First-principles data

Within r²SCAN+rVV10, La3AsTe2 (Immm) is found to have a 400–700 nm absorption cross section per volume of a sphere in water in the small-particle limit of 9.0 μm²/μm³ and a 700–1350 nm absorption cross section per volume of a sphere in water in the small-particle limit of 22 μm²/μm³. Within DFT-r2SCAN, Y$_{6}$CoNi (Pmc2$_{1}$) is found to have a volume scaling exponent of the magnetic moment of 3.27 and a bulk modulus (K) of 51.7 GPa. Within DFT-r2SCAN, YTiPd$_{6}$ (P4/mmm) is found to have a mean Bader charge on yttrium atoms of 1.72 e, a mean Bader charge on titanium atoms of 1.59 e and a mean Bader charge on palladium atoms of -0.55 e. CsKZn$_{2}$Cl$_{6}$ (C2/c) was studied in r²SCAN+rVV10, where its ΔE$_{f}$ equals -1.8 eV per atom. MnIO2 (R-3m) was studied in r²SCAN+U, where its average atomic basin volume of manganese from Bader analysis equals 10.0 Å³, its average atomic basin volume of iodine from Bader analysis equals 24.4 Å³ and its average atomic basin volume of oxygen from Bader analysis equals 13.4 Å³. Within DFT-r2SCAN, YAgGe (P-62m) is found to have a fraction of incident sunlight absorbed by an opaque specimen of 51 %, a light transmittance τ$_{v}$ of a 10 nm layer of 24 %, a spectral width of the indefinite-permittivity range of 0.00 eV and an average interband contribution to Im(ε) in the 800–2500 nm range of 18. Hf3MoB4 (Pm) was studied in DFT-r2SCAN, where its V$_{zz}$ at the Mo nucleus equals 2.31 ×10²¹ V/m², its η$_{Q}$(Mo) equals 0.70, its unsigned quadrupole coupling constant (QCC) of Mo equals 1.23 MHz and its highest-frequency Mo NQR line equals 0.342 MHz. The 193Ir Mössbauer spectrum of LaIr$_{3}$ (R$\bar{3}$m) was studied in DFT-r2SCAN, where its average isomer shift relative to Ir metal equals 0.97 mm/s. Within DFT-r2SCAN, Mn$_{2}$CoRu (P4/mmm) is found to have an average atomic basin volume of manganese from Bader analysis of 10.5 Å³, an average atomic basin volume of cobalt from Bader analysis of 12.7 Å³ and an average atomic basin volume of ruthenium from Bader analysis of 16.6 Å³. Within DFT-r2SCAN, MoRh$_{5}$In$_{4}$ (P4/mmm) is found to have a 400–700 nm absorption cross section per volume of a sphere in water in the small-particle limit of 16 μm²/μm³ and a 700–1350 nm absorption cross section per volume of a sphere in water in the small-particle limit of 4.7 μm²/μm³. Within r²SCAN+U+rVV10, MnMo$_{2}$F$_{12}$ (P$\bar{1}$) is found to have a m$_{h}$ at 3° to [100] of 20 m0. SrMg$_{2}$Hf$_{2}$O$_{7}$ (I4/mmm) was studied in DFT-r2SCAN, where its shear elastic modulus equals 96.7 GPa, its Young's modulus (Y) equals 242 GPa, its Poisson's ratio ν equals 0.25, its D$_{calc}$ equals 6.74 g/cm³, its bulk modulus (K) equals 159 GPa and its universal elastic anisotropy (A$_{U}$) equals 0.23.